* rock-salt MgO, (B(Mg)–Li(Mg)) defect complex, charge 0, Cs symmetry, local vibrational mode: the highest of 4: r2SCAN kinetic energy distribution (KED) fraction for the B atom in the defect 0.75, KE(O)/KE(mode) for O at 1.40 Å from defect B (higher ratio of 2 such atoms) 0.11, fractional contribution to the mode's kinetic energy from the smaller contributor of 2 oxygen atoms 1.40 Å from the defect's boron 0.11, vibration angle of the defect's B atom from a ⟨110⟩ direction 0 degrees
* zinc-blende InP (F-43m), Si on In's site next to a vacancy of In, charge -1, C1 symmetry, local vibrational mode: the 4th highest of 7, mostly of atoms other than the defect's Si, in a phonon gap: r2SCAN greater of the fractional contributions to the mode kinetic energy from the 2 P neighbours 2.34 Å away from the Si of the defect 0.38, fraction of the mode's kinetic energy on a P atom 2.32 Å from the defect's Si atom 0.23, lower of the kinetic energy distribution (KED) fractions for the 2 phosphorus atoms 2.34 Å from the defect's silicon 0.19
* bixbyite In2O3, (Mo(In)–Si(In)) defect complex, charge +2, C1 symmetry, local vibrational mode: the 3rd highest of 4 found about its light atoms: r2SCAN KE(O)/KE(mode) for O at 1.70 Å from defect Si (higher ratio of 2 such atoms) 0.39, kinetic energy distribution (KED) fraction for the Si atom in the defect 0.32, fractional contribution to the mode's kinetic energy from the smaller contributor of 2 oxygen atoms 1.70 Å from the defect's silicon 0.20, vibration angle of the defect's Si atom from a ⟨100⟩ direction 9 degrees
* hexagonal GaN, (Fe(Ga)–Be(i)) defect complex, charge +2, Cs symmetry, local vibrational mode: the 2nd highest of 5: r2SCAN kinetic energy distribution (KED) fraction for the Be atom in the defect 0.62, KE(N)/KE(mode) for N at 1.68 Å from defect Be (higher ratio of 2 such atoms) 0.11, fractional contribution to the mode's kinetic energy from the smaller contributor of 2 nitrogen atoms 1.68 Å from the defect's beryllium 0.10, inclination to the c axis of the motion of the beryllium atom in the defect 90 degrees
* HfO2 (Pca21), Mg on Hf's site next to N on O's site, charge +3, at a 3-fold site of O, C1 symmetry, local vibrational mode: the 3rd highest of 3: r2SCAN fraction of the mode's kinetic energy on one O atom 1.26 Å from the defect N atom 0.43, fraction of the mode's kinetic energy on one O atom 1.27 Å from the defect N atom 0.40, kinetic energy distribution (KED) fraction for the N atom in the defect 0.16
* zinc-blende GaAs (#216), (Be(Ga)–N(As)) defect complex, charge -1, C3v symmetry, local vibrational mode: the 4th highest of 4, 2-fold degenerate: r2SCAN kinetic energy distribution (KED) fraction for the Be atom in the defect 0.71, kinetic energy distribution (KED) fraction for the N atom in the defect 0.19